Task: estimate the HSE06 result for the Ga vacancy-3H complex in the near-interface region of Al2O3 on GaN(0001) (at a depth of 0.8 Å in GaN, measured from interface 1 between its Ga face (0001) and Al2O3) (remark: one site in one model; a metastable level; this method missed its lab check).
Answer: E_t − E_v (+1/0), GaN 0.35 eV

Q: What does TASK give for Si on Ga's site with added H near the interface of pseudomorphic Al0.25Ga0.75N on GaN(0001) (at a depth of 3.6 Å in GaN, measured from interface 1 between its Ga face (0001) and Al0.25Ga0.75N) (remark: one site in one model; a metastable level in HSE06; the passivant doesn't stay bonded at the defect; the same calculation in HSE06 missed its lab check)?
A: The E_t − E_v (+1/0), GaN is 0.76 eV.

Q: What does r2SCAN give for an O vacancy with added H near the interface of SiO2 on the polar faces of GaN (5.8 Å into the amorphous SiO2 from interface 1, the Ga face, (0001), of GaN against SiO2) (remark: one site in one model; one charge is only metastable; the same calculation in HSE06 missed its lab check)?
A: The E_t − E_v (+1/0), GaN is 2.97 eV and the E_t − E_v (+1/-1), GaN is 2.57 eV.

Task: estimate the TASK result for a near-interface N dangling bond with three Ga back bonds for Si3N4 on polar-oriented GaN (at a depth of 1.1 Å in GaN, measured from interface 2 between its N face (000-1) and Si3N4) (remark: one site in one model; the same calculation in HSE06 failed its lab check on Si and SiC).
Answer: E_t − E_v (0/-1), GaN 0.88 eV

Task: estimate the TASK result for V_Ga near the interface of HfO2 with the (0001) face of GaN (3.5 Å into GaN from interface 1, Ga-polarity (0001) face of GaN touching HfO2, 4 bonds to N) (remark: one site in one model; the same calculation in HSE06 missed its lab check).
Answer: E_t − E_v (-2/-3), GaN 1.49 eV